DFT results

Calculations on a (11-20) slab of ordered Hg0.5Zn0.5Se0.5Te0.5 (#156) (8.5 Å film) with HSE06 yield a calculated smallest direct gap of 1.917 eV.